DFT results

* Zn2InAlO5 (space group P6_3/mmc): DFT-PBEsol CBM effective mass 0.25 mₑ